Calculations on the neutral Bi self-interstitial (Biᵢ) in CsMg₄SbBi₂ (P4/mmm, No. 123) (32-atom cell) with r2SCAN meta-GGA yield a maximum host-atom displacement of 0.238 angstrom.

Calculations on a neutral O interstitial in Pt5Cu (P4/mmm) (24-atom cell) with r2SCAN meta-GGA yield a maximum host-atom displacement of 0.264 angstrom.

With r2SCAN meta-GGA, we obtain for a neutral H interstitial in Zr2S3 (R-3) (40-atom cell) a maximum host-atom displacement of 0.240 angstrom.

With r2SCAN meta-GGA, we obtain for neutral Cu at an interstitial site (Cuᵢ) in VSn₃S₈ (R-3m, No. 166) (24-atom cell) a maximum host-atom displacement of 0.132 angstrom.

With HSE06 hybrid DFT, we obtain for the neutral O self-interstitial (Oᵢ) in ZnBi₂MnO₆ (R3, No. 146) (30-atom cell) a maximum host-atom displacement of 0.901 angstrom.

Calculations on a neutral As interstitial in In2Al3PAs4 (I-4m2) (30-atom cell) with r2SCAN meta-GGA yield a maximum host-atom displacement of 1.064 angstrom.

With r2SCAN meta-GGA, we obtain for the neutral P self-interstitial (Pᵢ) in MnCoP₆ (C2/m, No. 12) (32-atom cell) a maximum host-atom displacement of 0.621 angstrom.

With r2SCAN meta-GGA, we obtain for the neutral Sn self-interstitial (Snᵢ) in La₃IrPd₂Sn₃ (P-62m, No. 189) (27-atom cell) a maximum host-atom displacement of 2.479 angstrom.

Calculations on neutral C at an interstitial site (Cᵢ) in Pd₁₃Cu₃ (Amm2, No. 38) (32-atom cell) with r2SCAN meta-GGA yield a maximum host-atom displacement of 0.071 angstrom.

With HSE06 hybrid DFT, we obtain for the neutral Ba self-interstitial (Baᵢ) in BaAu₂O₂ (I4₁/amd, No. 141) (30-atom cell) a maximum host-atom displacement of 1.350 angstrom.

With r2SCAN meta-GGA, we obtain for neutral O at an interstitial site (Oᵢ) in HfFe₂B₂ (I4/mmm, No. 139) (40-atom cell) a maximum host-atom displacement of 0.238 angstrom.

Calculations on the neutral S self-interstitial (Sᵢ) in NiNb₂S₆ (C2/m, No. 12) (27-atom cell) with r2SCAN+rVV10 yield a maximum host-atom displacement of 0.159 angstrom.